MgZrIrAl in F-43m / PBEsol / calculated band-gap energy 0.99 eV
BiH3 in Ama2 / vdW-DF3-opt2 / calculated band-gap energy 2.49 eV
SrCaS2O8 in R-3, -1.6% uniaxial strain parallel to [0001] / HSE06 / calculated band-gap energy 8.12 eV
Zr2Se3Te in C2/m, +1.5% uniaxial strain along [010], other dimensions held / HSE06+D3 / calculated band-gap energy 0.58 eV